DFT results

non-crystalline SiC:H (38 at.% Si, 27 at.% C and 35 at.% H, 2.136 g/cm3) by r2SCAN+rVV10 (remark: a learned potential made the glass; the alloy has partly unmixed) => Cahill-Pohl minimum thermal conductivity at 300 K 1.4 W/(m K), Cahill-Pohl minimum thermal conductivity at high temperature 1.9 W/(m K), longitudinal speed of sound 7.63 km/s, transverse speed of sound 4.61 km/s